Computed values

(010)-oriented α-MoO3 with 7.0 HBr/nm² adsorbed on a previously adsorbate-free surface, 1.29 nm² slab cell | r2SCAN+rVV10 (remark: a rebuilt layer, which a real surface needn't reach; from a provisional projection; the slab may be too thin) | mean H-O ICOHP for added H bonded to 1 O: -8.98 eV | average H–O ICOBI of added H atoms coordinated to 1 O: 0.70
initially clean SrO-terminated tetragonal SrTiO3(001) slab with 0.8 HF per square nanometre adsorbed, 1.21 nm² slab cell | r2SCAN+rVV10 (remark: from a provisional projection) | mean H-O ICOHP for added H bonded to 1 O: -9.58 eV | average H–O ICOBI of added H atoms coordinated to 1 O: 0.72
initially bare amorphous Al2O3, after adsorbing 14.4 HCl per nm², 1.11 nm² cell | r2SCAN+rVV10 (remark: a rebuilt layer, which a real surface needn't reach; from a provisional projection; one patch of a glass that a learned potential made) | mean H-O ICOHP for added H bonded to 1 O: -8.80 eV | average H–O ICOBI of added H atoms coordinated to 1 O: 0.71